Calculated properties

Within r2SCAN, CaMg2Ga6 [P6/mmm] is found to have a ρλ along the worst axis of 15.4 ×10⁻¹⁶ Ω m².